We ran DFT (PBEsol) on the (110) surface of tetragonal HfPd2Au (space group P4/mmm, No. 123) (9.7 Å thick layer) and found that its electron work function is 4.6 eV. When the (11-20) surface of rhombohedral Ag2Cu4Al (space group R3m, No. 160) (5.5 Å thick layer) is calculated with DFT (r2SCAN), the electron work function is 4.2 eV.